Calculated properties

AlCo<sub>2</sub>Ge [Fm-3m, No. 225]
functional: r2SCAN meta-GGA
mean surface energy of the equilibrium shape: 1.59 J/m²
flatness of the equilibrium shape: 1
elongation of the equilibrium shape: 1
sphericity of the equilibrium shape: 0.90
formation energy of a 5 nm particle: -0.114 eV per atom

Cs<sub>2</sub>GeSe<sub>3</sub> [C2/m, No. 12]
functional: r²SCAN+rVV10
mean surface energy of the equilibrium shape: 0.23 J/m²
share of the equilibrium shape on its main form of face: 37 %
flatness of the equilibrium shape: 1.16
elongation of the equilibrium shape: 1.2
sphericity of the equilibrium shape: 0.90
formation energy of a 5 nm particle: -1.002 eV per atom

O<sub>26</sub>Sr<sub>23</sub> [P4/mmm, No. 123]
functional: r2SCAN meta-GGA
mean surface energy of the equilibrium shape: 0.33 J/m²
share of the equilibrium shape on its main form of face: 62 %
flatness of the equilibrium shape: 3.26
elongation of the equilibrium shape: 1
sphericity of the equilibrium shape: 0.68
formation energy of a 5 nm particle: -2.710 eV per atom

CsGd3Cu2O6 [R-3m]
functional: r²SCAN+U+rVV10
mean surface energy of the equilibrium shape: 0.68 J/m²
share of the equilibrium shape on its main form of face: 44 %
flatness of the equilibrium shape: 1.61
elongation of the equilibrium shape: 1
sphericity of the equilibrium shape: 0.83
formation energy of a 5 nm particle: -2.576 eV per atom